Crystal & Symmetry & Case & Method & Remark & Defect formation energy [eV] \\
\hline
GaIr3Y2 & No. 194 & neutral Y antisite on the Ir site (YIr), 36-atom supercell, elemental reference states & HSE06 & doubtful: it includes the strain energy of another functional's geometry & 2.47 \\
Ba2Fe3LaO9 & No. 164 & neutral La antisite on the Ba site (LaBa), 45-atom supercell, elemental reference states & rMS-RPBEl & doubtful: it includes the strain energy of another functional's geometry & -2.64 \\
AgMg2Sc3 & No. 123 & neutral interstitial H (H_i), 24-atom supercell, elemental reference states & optB88-vdW & doubtful: it includes the strain energy of another functional's geometry & -0.38 \\
Ag2SiTe3 & No. 14 & neutral vacant Si site (VSi), 24-atom supercell, elemental reference states & PBEsol+D3(BJ) & doubtful: it includes the strain energy of another functional's geometry & 1.61 \\
Mn8Nb3Si & No. 156 & neutral vacant Mn site (VMn) (next to 6 Mn), 36-atom supercell, elemental reference states & PBEsol & - & 2.12 \\
Al4BaO8Sr & No. 44 & neutral vacant O site (VO) (site 2 of 3), 28-atom supercell, elemental reference states & SevenNet-l3i5 (machine-learned potential) & - & 6.16 \\
Ga2SrZn3 & No. 191 & neutral interstitial O (O_i), 36-atom supercell, elemental reference states & MACE-MPA-0 (machine-learned potential) & - & -3.09 \\
CoCr3Nb2 & No. 166 & neutral Cr antisite on the Co site (CrCo), 24-atom supercell, elemental reference states & r2SCAN & - & 0.23 \\
AlCo5 & No. 189 & neutral vacant Co site (VCo) (next to 2 Al and 10 Co), 36-atom host supercell, Al-rich regime & r2SCAN & - & 1.54 \\
Ba2Ga5SnSr3 & No. 187 & neutral interstitial H (H_i), 33-atom supercell, elemental reference states & PET-OMat-S (machine-learned potential) & - & 0.09 \\
AgInS2 & No. 160 & neutral vacant S site (VS) (6-fold site), 28-atom supercell, elemental reference states & LDA & doubtful: it includes the strain energy of another functional's geometry & 2.05 \\
Lu4O9Sr3 & No. 146 & neutral vacant Lu site (VLu) (site 4 of 4), 32-atom supercell, elemental reference states & OFR2 & doubtful: it includes the strain energy of another functional's geometry & 11.91 \\
AuO2Pd & No. 194 & neutral vacant Pd site (VPd), 32-atom supercell, elemental reference states & rVV10 & - & 0.86 \\
Ni6BSi2 & P31m & neutral Si vacancy, 27-atom cell, from the pure elements & PET-OMat-S (machine-learned potential) & - & 2.73 \\
CuHf6Zn5 & No. 12 & neutral Hf antisite on the Zn site (HfZn) (site 3 of 3), 24-atom supercell, elemental reference states & SevenNet-0 (machine-learned potential) & - & 0.63 \\
N5Ta3W2 & No. 187 & neutral vacant Ta site (VTa) (site 1 of 2), 40-atom supercell, elemental reference states & vdW-DF & doubtful: it includes the strain energy of another functional's geometry & 0.50 \\